First-principles data

According to PET-OMat-S (machine-learned potential), CoCu (Imma) has a volume of 11.3 Å³/atom.
According to Stillinger-Weber (force field), ordered CdS0.5Se0.5 (P-4m2) (+1.5% biaxial strain parallel to (001)) has a lowest optical phonon at the zone centre (negative if imaginary) of 117.0 cm⁻¹.